Calculated properties

NaC₂H₃N₄·2H₂O in P1̄ was studied in HSE06, where its calculated lowest direct bandgap equals 5.63 eV.